First-principles data

α-cristobalite SiO2(101) with 4.9 single silanols per nm², band of the Si-O stretch of OH bonded to Hf and Si (one mode per cell) at the reacting site before the step O-HfCl2(OH)* + H2O → O-HfCl(OH)2* + HCl (earlier: HfCl4 binds at O-H and loses Cl as HCl, then H2O replaces the grafted group's Cl with OH, releasing HCl), 1.6 nm² cell by DFT-PBEsol → mean length of the stretching bonds 1.686 Å
β-Si3N4(10-10) with 4.5 NH2 and 4.5 NH per nm², band of the N-H stretch of NH bonded to two Si (2 modes per cell) at the reacting site before the step N-H* + Hf(NMe2)4 → N-Hf(NMe2)3* + HNMe2, 1.3 nm² cell by rev-vdW-DF2 → mean length of the stretching bonds 1.023 Å
HfO2(-111) (monoclinic, hydroxylated, terminal OH 2.3/nm², bridging OH 2.3/nm²), band of the antisymmetric Hf-O stretch of O bonded to four Hf (mixed with the Hf-O stretch of OH bonded to two Hf; one mode per cell) at the reacting site after the step O-HfCl3* + H2O → O-HfCl2(OH)* + HCl (earlier: HfCl4 binds at O-H and loses Cl as HCl), 1.3 nm² cell by r2SCAN+rVV10 (remark: the product may have lower forms) → mean length of the stretching bonds 2.239 Å, Cartesian force constant between the bond's two atoms (along the bond) 1.1 eV/Å²